At the HSEsol level, a (110)-oriented tetragonal MgSc2Fe surface (space group P4/mmm, #123) (4.4 Å thick layer) shows a computed band gap of 0.00 eV.
According to HSE06 hybrid DFT, monoclinic PdPtNi2Si4 (space group Pm, #6) has a computed band gap of 0.00 eV.
According to HSE06 hybrid DFT, trigonal RbMgIrCl6 (space group P312, #149) has a computed band gap of 3.84 eV.
According to DFT (PBEsol), monoclinic InGa3N3As (space group Cm, #8) has a computed band gap of 0.00 eV.
At the DFT (PBEsol) level, a (100)-oriented tetragonal TiTaNb surface (space group I4mm, #107) (4.9 Å thick layer) shows a computed band gap of 0.00 eV.
According to HSE06 hybrid DFT, a (010)-oriented orthorhombic Sc3CoCu2 surface (space group Cmmm, #65) (13.4 Å thick layer) has a computed band gap of 0.00 eV.
At the r2SCAN meta-GGA level, a (10-10)-oriented trigonal K2NbCl6 surface (space group P-3m1, #164) (11.9 Å thick layer) shows a computed band gap of 0.00 eV.
According to DFT (PBEsol), monoclinic SrCuBiSe3 (space group P2_1/m, #11) has a computed band gap of 0.64 eV.